Calculated properties

Task: estimate the optB88-vdW//rev-vdW-DF2 result for CH₃CHI adsorbed on the Ir(111) surface precovered with 2.9 × 10^14 CH₂CHCH₂/cm² (surface cell area 1.03 nm²) (remark: the same calculation in rev-vdW-DF2 missed its lab check on clean surfaces).
Answer: formation energy E_f with respect to gaseous CH₄, HI and H₂ 0.84 eV

Task: estimate the HISS result for an As vacancy near the Al₂O₃/In₀.₅Ga₀.₅As(001) interface with As termination (3.8 Å into the In0.5Ga0.5As from interface 1, the upper As-terminated (001) face of In0.5Ga0.5As against Al2O3, at a site bonded to 2 Ga + 2 In, Fermi level at the VBM of In0.5Ga0.5As, against grey As) (remark: one site in one model; not checked against measurements).
Answer: E^f (q = +3) 2.54 eV and E^f (q = +2) 2.78 eV

Q: What does r2SCAN give for the point defect Va_Al⁰ in Ru₂Al₃ in I4/mmm, #139 (remark: not checked against measurements)?
A: The formation energy referenced to bulk Al is 3.28 eV.

Q: What does rev-vdW-DF2 give for SiI adsorbed on Si-terminated HfSi(210) (axes b < c < a) (remark: this method missed its lab check; some starts fell apart, so it may be short-lived)?
A: The formation energy E_f with respect to gaseous SiH₄, HI and H₂ is -1.56 eV.

Task: estimate the rev-vdW-DF2 result for Rh(CH₂CHCH₂)(CO) on Si-terminated MnP-type RhSi(011) (cell axes b < a < c) pre-covered with 15.2 Si/nm² (surface cell area 1.58 nm²) (remark: this method missed its lab check on clean surfaces).
Answer: formation energy w.r.t. Rh(s) + CH₄(g) + H₂O(g) + H₂(g) 3.48 eV

Q: What does rev-vdW-DF2 give for N adsorbed as a single atom on Rh(111) carrying 1.9 C5H4CH3 fragments/nm² (surface cell area 1.57 nm²) (remark: this method missed its lab check on clean surfaces)?
A: The formation energy ΔEf with respect to gaseous NH₃ and H₂ is 0.35 eV.

Q: What does RPBE//rev-vdW-DF2 give for acac adsorbed on Al-terminated θ-CuAl2(001) precovered with 10.9 Al per nm² (1.83 nm² cell, acac: acetylacetonate) (remark: the same calculation in rev-vdW-DF2 missed its lab check on clean surfaces; the surface itself rearranges; the layer rearranges into a higher form than its reference, and a lower one may exist)?
A: The formation energy E_f with respect to gaseous CH₄, H₂O and H₂ is 5.19 eV.

Task: estimate the RPBE//rev-vdW-DF2 result for Al(acac) adsorbed on Al-terminated NiAl(100) (acac: acetylacetonate) (remark: the same calculation in rev-vdW-DF2 missed its lab check).
Answer: formation energy w.r.t. Al(s) + CH₄(g) + H₂O(g) + H₂(g) 4.33 eV

Task: estimate the r²SCAN+rVV10//rev-vdW-DF2 result for CHOH adsorbate on Ru(0001) with a preadsorbed chd density of 1.9 nm⁻² (1.59 nm² cell, chd: 1,3-cyclohexadiene) (remark: the same calculation in rev-vdW-DF2 missed its lab check on clean surfaces; an adsorbed state may be short-lived).
Answer: formation energy E_f with respect to gaseous CH₄, H₂O and H₂ 1.30 eV

Task: estimate the RPBE//rev-vdW-DF2 result for CH₂CCH on Al-terminated Ni₂Al₃(101̄1) (remark: the same calculation in rev-vdW-DF2 missed its lab check).
Answer: formation energy ΔEf with respect to gaseous CH₄ and H₂ 3.41 eV

Q: What does RPBE//rev-vdW-DF2 give for Zr(cyclo[C(CH3)CHCCHCH])(CH3O)(MeCp)(CH3) adsorbed on Al-terminated D023-ZrAl3(110) (remark: the same calculation in rev-vdW-DF2 missed its lab check)?
A: The formation energy w.r.t. Zr(s) + CH₄(g) + H₂O(g) + H₂(g) is 13.65 eV.

Task: estimate the HSE06 result for Ge on Si's site near the interface of SiO2 on the polar faces of 4H-SiC (1.1 Å into the amorphous SiO2 from interface 2, the C face, (000-1), of 4H-SiC against SiO2, at a site bonded to 1 C + 3 O, Fermi level at the VBM of 4H-SiC, against Ge and Si) (remark: one site in one model; not checked against measurements).
Answer: E^f (q = 0) 3.40 eV

Task: estimate the HSE06 result for H interstitial in an amorphous In-Ta mixed oxide (In:Ta = 5:1 by moles of metal) (mean over 6 sites with 3 In around the hydroxyl's O, Fermi level at the conduction band minimum, against ½H2) (remark: a learned potential made the glass; not checked against measurements; single trapped electrons weren't searched, and may be lower in hybrids).
Answer: defect formation energy E^f[X^q] for q = +1 -0.62 eV

Task: estimate the rev-vdW-DF2 result for Ir(C2H4) adsorbed on Al/Ir-terminated IrAl(110) precovered with 5.9 AlCl per nm² (1.02 nm² cell) (remark: this method missed its lab check on clean surfaces).
Answer: reaction energy of formation from solid iridium, gaseous CH₄ and gaseous H₂ 0.46 eV and adsorption energy penalty vs. the clean surface (positive = weaker binding) -1.83 eV

Q: What does rev-vdW-DF2 give for Al(iPr-amd)I adsorbed on Al/Cu-terminated η2-CuAl(001) (axes b < c < a) (iPr-amd: N,N'-diisopropylacetamidinate) (remark: this method missed its lab check)?
A: The E_form (ref. Al(s), CH₄(g), NH₃(g), HI(g), H₂(g)) is 2.69 eV.

Task: estimate the r2SCAN result for In-on-Hf substitutional defect near the amorphous HfO₂/amorphous InGa₃Zn₂O₈ heterointerface (site 5.7 Å deep on the a-HfO₂ side of interface 1, coordinated by 7 O, EF = E_VBM(a-InGa₃Zn₂O₈), μ_In from tetragonal In and μ_Hf from hcp Hf) (remark: one site in one model; not checked against measurements).
Answer: E^f (q = +1) 6.99 eV, E^f (q = 0) 7.89 eV and E^f (q = -1) 8.41 eV

Task: estimate the rev-vdW-DF2 result for the Mo₂N(001) slab (β phase, Mo/N termination) with MoP(PF₃)₃ adsorbed (remark: this method missed its lab check; some starts fell apart, so it may be short-lived).
Answer: formation energy w.r.t. Mo(s) + HF(g) + PH₃(g) + H₂(g) -9.77 eV

Q: What does HISS give for interstitial O in amorphous In-Ga-Zn oxide (In:Ga:Zn = 1:1:2) (at a site where it rests at charge 0 as a peroxide ion, with O bonded to Ga at 1.93 Å, Zn at 2.04 Å, and O bonded to Ga at 1.89 Å, Zn at 1.97 Å, Fermi level at the conduction band minimum, against ½O2) (remark: a learned potential made the glass; not checked against measurements, and a related check on crystals missed; one site in one model)?
A: The defect formation energy E^f[X^q] for q = -2 is -2.61 eV.

Task: estimate the optB88-vdW//rev-vdW-DF2 result for atomic O adsorbed on Ru/Si-terminated CsCl-type RuSi(110) precovered with 12.3 Si per nm² (surface cell area 0.97 nm²) (remark: the same calculation in rev-vdW-DF2 missed its lab check on clean surfaces).
Answer: formation energy ΔEf with respect to gaseous H₂O and H₂ -1.98 eV and adsorption energy penalty vs. the clean surface (positive = weaker binding) -1.65 eV

Task: estimate the RPBE//rev-vdW-DF2 result for SiH₃SiH₂SiH₂ on Ni/Si-terminated NiSi(111) in the presence of preadsorbed CH₂CHCH₂ (1.7 × 10¹⁴ cm⁻²) (surface cell area 1.16 nm²) (remark: the same calculation in rev-vdW-DF2 missed its lab check on clean surfaces).
Answer: formation energy ΔEf with respect to gaseous SiH₄ and H₂ -0.08 eV and adsorption energy penalty vs. the clean surface (positive = weaker binding) 0.04 eV

Q: What does r²SCAN+rVV10//rev-vdW-DF2 give for SiCH₃ on δ-Ni₂Si(100) in the b < a < c setting, Ni-terminated, precovered with Si (13.4 nm⁻²) (surface cell area 1.05 nm²) (remark: the same calculation in rev-vdW-DF2 missed its lab check on clean surfaces)?
A: The formation energy E_f with respect to gaseous CH₄, SiH₄ and H₂ is -0.26 eV and the adsorption energy penalty vs. the clean surface (positive = weaker binding) is 0.63 eV.

Task: estimate the HSE06 result for a Ga vacancy near the interface of Al2O3 on Ga-terminated GaAs(001) (9.0 Å into the GaAs from interface 2, the lower cation-terminated (001) face of GaAs against Al2O3, at a site bonded to 4 As, Fermi level at the VBM of GaAs, against α-Ga) (remark: one site in one model; a hybrid's energy for a metal is a doubtful reference; not checked against measurements).
Answer: E^f (q = -1) 4.23 eV, E^f (q = -2) 4.61 eV and E^f (q = -3) 5.35 eV

Q: What does HISS give for a near-interface V_Si for HfO₂/SiO₂ on Si₀.₇₅Ge₀.₂₅(001) with the in-plane lattice constant of Si (4.5 Å into the Si0.75Ge0.25 from interface 4, the lower (001) face of Si0.75Ge0.25 against SiO2, at a site bonded to 1 Ge + 3 Si, Fermi level at the VBM of Si0.75Ge0.25, against Si) (remark: one site in one model; includes a wider rearrangement of the stack; not checked against measurements)?
A: The E^f (q = 0) is 3.98 eV.

Q: What does r2SCAN give for a Ge vacancy near the interface of GeO2 on Ge(001) (0.9 Å into the Ge from interface 1, at a site bonded to 2 Ge + 2 O, Fermi level at the VBM of Ge, against Ge) (remark: one site in one model; the defect moves or rebonds away from this site; not converged with the cell's size; not checked against measurements)?
A: The E^f (q = -4) is 3.28 eV.